First-principles data

Cu2BeGeSe4 (I-4) by r2SCAN meta-GGA => net spin moment 0.00 Bohr magnetons per atom
orthorhombic Mg$_{3}$SeS$_{2}$ (#63) by r2SCAN+rVV10 => ΔH$_{f}$ -1.59 eV atom⁻¹